| crystal | space group | case | functional | remark | principal HFCC A(⁷³Ge), smallest in magnitude [MHz] | intermediate-magnitude principal value of the ⁷³Ge hyperfine tensor [MHz] | ⁷³Ge A-tensor eigenvalue of largest magnitude [MHz] |
|---|---|---|---|---|---|---|---|
| α-quartz germanium(IV) oxide | P3_121 | aluminum–yttrium defect pair (Al(Ge)–Y(Ge)), charge -1, spin 1/2, about C1 symmetry, nucleus: Ge with 4 O at 1.71 to 1.75 Å, 3.58 Å from the atom with the most spin | HSE | the isotropic part lacks core polarization | 1.82 | 1.85 | 1.95 |
| diamond-cubic germanium | - | iron on a lattice site, at the measured lattice, charge -2, spin 2, about D2d symmetry, nucleus: Ge with 1 Fe at 2.40 Å and 3 Ge at 2.44 to 2.45 Å, 2.4 Å from the atom with the most spin, mean of 4 alike | HSE | the isotropic part lacks core polarization | -1.20 | -1.64 | -1.76 |
| diamond cubic elemental silicon | Fd-3m | germanium–copper defect pair (Ge(Si)–Cu(i)), charge 0, spin 1/2, about C2v symmetry, nucleus: Ge with 4 Si at 2.39 to 2.44 Å and 1 Cu at 2.79 Å, part of the defect, 2.79 Å from the atom with the most spin | HSE | probably depends on the cell's size; the isotropic part lacks core polarization | -17.3 | -17.4 | -17.7 |
| carbon | Fd-3m | germanium–vacancy pair (Ge(C)–Vac(C)), charge +1, spin 1/2, about C2h symmetry, nucleus: Ge with 6 C at 2.02 to 2.04 Å, part of the defect, 2.02 Å from the atom with the most spin | HSE | the isotropic part lacks core polarization | 59.7 | 62.4 | 63.4 |